{"formula": "Al2SbAs", "sg": "P-4m2", "case": "Ni on Al's site, an ordered alloy", "xc": "DD-RSH-CAM", "distance from the Ni atom to its nearest neighbour, As (charge 0) [Å]": 2.47, "displacement of the Ni atom from the lattice site (charge 0) [Å]": 0.23, "distance from the Ni atom to its nearest neighbour, As (charge -1) [Å]": 2.50, "displacement of the Ni atom from the lattice site (charge -1) [Å]": 0.15}